Calculations on V$_2$CoO$_6$ (space group No. 60) with r²SCAN+U yield a bulk modulus of 160 GPa.
Calculations on Al2Ti3Si2O13 (space group P312) with DFT (r2SCAN) yield a bulk modulus of 193 GPa.
Calculations on Nb2W2AlC3 (space group P63/mmc) with DFT (r2SCAN) yield a bulk modulus of 252 GPa.
Calculations on Zr5RuSb3 (space group P63/mcm) with DFT (r2SCAN) yield a bulk modulus of 118 GPa.
Experiment gives TiO2 (rutile, P42/mnm) a bulk modulus of 222 GPa (298 K). Calculations on TiO$_2$ (space group No. 12) with DFT (r2SCAN) yield a bulk modulus of 133 GPa.
Calculations on Pd$_8$SiS (space group No. 81) with DFT-PBEsol yield a bulk modulus of 185 GPa.
Calculations on CuCs$_2$O$_2$ (space group No. 71) with r²SCAN+U yield a bulk modulus of 26 GPa.
Calculations on ordered Hg$_{0.5}$Zn$_{0.5}$Te (space group No. 33) with r²SCAN+rVV10 yield a bulk modulus of 47 GPa.
Calculations on TiLiOF (space group No. 7) with DFT (r2SCAN) yield a bulk modulus of 93 GPa.
With DFT (r2SCAN), we obtain for VBeZnBO$_6$ (space group No. 5) a bulk modulus of 111 GPa.
Calculations on Mo$_4$La$_3$O$_{12}$ (space group No. 1) with r²SCAN+U yield a bulk modulus of 171 GPa.
With r²SCAN+rVV10, we obtain for ScAgSe$_2$ (space group No. 166) a bulk modulus of 73 GPa.